DFT results

[DFT-r2SCAN] tetragonal BaCuAlSi2(100) [No. 119], film 6.5 angstroms in thickness: surface energy σ = 0.9 J m⁻²
[DFT-PBEsol] Ca4YSe5 [I4/mmm]: formation energy = -2.0 eV atom⁻¹
[r2SCAN+SOC] tetragonal Pt2CuAl(100) [No. 139], film 4.0 angstroms in thickness: surface energy σ = 2.0 J m⁻²
[DFT-PBEsol] orthorhombic AgNi2GaF8(100) [No. 65], film 10.0 angstroms in thickness: E_vac − E_VBM = 6.2 eV
[r2SCAN+D3(BJ)] orthorhombic BaCu3O4 [No. 65], Lu substituting for Ba (Lu_{Ba}), 1-in-4 replacement (remark: doubtful: the moment doesn't fit the electron count, so bands are partly filled on this k-mesh): net spin magnetisation per cell = 3.902 Bohr magnetons, maximum local spin moment = 0.558 Bohr magnetons
[PBEsol+D3] SrCa2N2 [P-3m1], (11-20) surface, 7.9 Å film: E_vac − E_VBM = 1.8 eV
[HSE12] monoclinic Nb2W8Mo [No. 12]: DOS near E_F (about ±0.4 eV) = 0.293 states/eV per atom
[vdW-DF-C09] rhombohedral Ca4La(11-20) [No. 166], film 5.7 angstroms in thickness: DOS near E_F (about ±0.2 eV) = 1.188 states/eV per atom
[PET-OMat-S (machine-learned potential)] Ti4IrCo [P4/mmm] (remark: without LO-TO splitting): highest-frequency Γ mode without LO–TO splitting = 347 cm-1
[DFT-PBEsol] In3SbTe2 [P-3m1]: DOS near E_F (about ±0.2 eV) = 0.299 states/eV per atom
[DFT-r2SCAN] rhombohedral KNCO(11-20) [No. 160], film 10.4 angstroms in thickness: surface energy σ = 0.2 J m⁻²
[rSCAN] orthorhombic ordered Al0.25In0.75O [No. 38] (remark: doubtful): m_h* (harmonic average over directions) = 0.696 m_e
[DFT-PBEsol] cubic PuGa2 [No. 227]: volume per atom = 19 Å³/atom
[DFT-HSE06] wurtzite-stannite Cu2ZnGeS4 [Pmn21], Co substituting for Cu, 25% Co: computed largest gap near E_F = 1.202 eV, computed energy gap between occupied and unoccupied states = 1.202 eV, net spin magnetisation per cell = 2 Bohr magnetons, maximum local spin moment = 1.883 Bohr magnetons; vs experimental value: undoped Cu2ZnGeS4 (wurtz-stannite, Pmn21): band gap 2.07 eV (indirect, E parallel to a, extrapolated to 0 K, polarised optical absorption)
[TASK] Ti6Al2O, (0001)-oriented film, film thickness ~9 Å, plane indexed on the ordered lattice, Hf replacing the outermost Ti atoms: work function Φ = 3.8 eV
[DFT-r2SCAN] tetragonal LaRhGa3(100) [No. 107], film 6.4 angstroms in thickness: work function Φ = 3.9 eV
[DFT-r2SCAN] hexagonal ScSn3 [No. 194]: volume per atom = 25 Å³/atom
[r2SCAN+SOC] orthorhombic Au5Ag6Sn [No. 71]: DOS near E_F (about ±0.4 eV) = 0.283 states/eV per atom
[DFT-r2SCAN] orthorhombic HfNiSi3(100) [No. 65], film 5.8 angstroms in thickness: work function Φ = 4.7 eV
[DFT (LDA)] tetragonal Pt3Ga(101) [No. 140], film 11.2 angstroms in thickness (remark: doubtful: it includes the strain energy of another functional's geometry): surface energy σ = 1.9 J m⁻²
[GW (G₀W₀@r2SCAN)] 2H-WSe2, C substituting for Se (C_{Se}), 1-in-16 replacement: computed largest gap near E_F = 0.402 eV, computed energy gap between occupied and unoccupied states = 0.402 eV; vs experimental value: undoped WSe2 (P63/mmc): band gap 1.22 eV (indirect)
[TASK] rhombohedral Bi2PoSe2 [No. 160]: electron effective mass = 0.16 m_e
[HISS] rhombohedral ordered Sn0.5Ge0.5Se0.5Te0.5(010) [No. 160], film 10.4 angstroms in thickness: computed band gap = 0.7 eV
[optPBE-vdW] hexagonal MgIrP [No. 189]: DOS near E_F (about ±0.4 eV) = 0.289 states/eV per atom